## orthorhombic ScZr$_{5}$Ni$_{6}$ [Immm]
r²SCAN results
DOS at the Fermi level: 0.85 per eV per atom

## rhombohedral Sr$_{2}$NiRh$_{3}$ [R$\bar{3}$m]
r²SCAN results
DOS at the Fermi level: 0.84 per eV per atom

## orthorhombic Sc$_{8}$InAl$_{2}$ [Immm]
r²SCAN results
DOS at the Fermi level: 0.71 per eV per atom

## Ti12CuAl3 [P4/mmm]
r²SCAN results
DOS at the Fermi level: 0.88 per eV per atom